According to r²SCAN, La5Ni2Au [I4/mcm] has an electrons per atom (filled shells, La 5d) of 2.3, a band centre from the Fermi level (filled shells, La 5d) of -1.55 eV, an electrons per atom (filled shells, La 4f) of 0.2, a band centre from the Fermi level (filled shells, La 4f) of -1.32 eV, an electrons per atom (filled shells, Ni 3d) of 8.8 and a band centre from the Fermi level (filled shells, Ni 3d) of -1.96 eV.
At the r²SCAN level, Ti2Ir3Al2 [R-3m] shows an electrons per atom (filled shells, Ti 3d) of 2.7, a band centre from the Fermi level (filled shells, Ti 3d) of -2.46 eV, an electrons per atom (filled shells, Ir 5d) of 8.1, a band centre from the Fermi level (filled shells, Ir 5d) of -3.45 eV, an electrons per atom (filled shells, Al 3p) of 2.3 and a band centre from the Fermi level (filled shells, Al 3p) of -4.09 eV.
At the r²SCAN level, Ti₃CAs [#63] shows an electrons per atom (filled shells, As 4p) of 3.9 and a band centre from the Fermi level (filled shells, As 4p) of -4.12 eV.
At the r²SCAN level, La₁₁Co₄In₉ [#10] shows an electrons per atom (filled shells, In 5s) of 1.2, a band centre from the Fermi level (filled shells, In 5s) of -5.45 eV, an electrons per atom (filled shells, In 5p) of 2.1 and a band centre from the Fermi level (filled shells, In 5p) of -1.61 eV.